Calculated properties

| Formula | System | Method | Remark | Energy relative to the polar Pca21 phase [meV per formula unit] |
|---|---|---|---|---|
| P21/c ZrO$_2$ with 3.12% of the cations replaced by Si and 3.12% by Ce | stress-free, Zr$_{30}$SiCeO$_{64}$ SQS supercell, one configuration | HSE06 on r²SCAN+rVV10 geometries | not checked against measurements | -62.3 |
| antipolar orthorhombic (Pbca) Hf0.5Zr0.5O2 with Al on 12.5% of the cation sites and Mo on 6.25% of the cation sites | stress-free, one quasi-random Hf13Zr13Al4Mo2O64 cell | DFT-PBEsol | not checked against measurements | 25.3 |
| nonpolar orthorhombic Pbcn polymorph of HfO$_2$ in which Sc occupies 6.25% of the metal positions and H occupies 3.12% of the anion positions | stress-free, Hf$_{30}$Sc$_2$O$_{62}$H$_2$ SQS supercell, one configuration | HSE06 on r²SCAN+rVV10 geometries | not checked against measurements | 12.1 |
| monoclinic (P21/c) Hf0.5Zr0.5O2 with La on 6.25% of the cation sites and Cl on 3.12% of the anion sites | stress-free, one quasi-random Hf15Zr15La2O62Cl2 cell | DFT (LDA) | not checked against measurements | -39.1 |
| P21/c ZrO$_2$ with 6.25% of the cations replaced by Mg and 12.5% by Nb | stress-free, Zr$_{26}$Nb$_4$Mg$_2$O$_{64}$ SQS supercell, one configuration | DFT-r2SCAN | not checked against measurements | -60.2 |
| O-deficient, Li-doped monoclinic HfO$_2$ (P21/c), 6.25% of cation sites holding Li and 4.69% of O sites empty for charge neutrality | stress-free, Hf$_{30}$Li$_2$O$_{61}$ SQS supercell, one configuration | HSE06 on r²SCAN+rVV10 geometries | not checked against measurements | -62.9 |
| antipolar orthorhombic (Pbca) ZrO2 with Al on 12.5% of the cation sites and compensating vacancies on 3.12% of the O sites, with the dopants filling adjacent cation planes in turn, normal to the polar phase's c axis | stress-free, Zr28Al4O62 cell | DFT (LDA) | not checked against measurements; the polar phase is strongly distorted | 18.1 |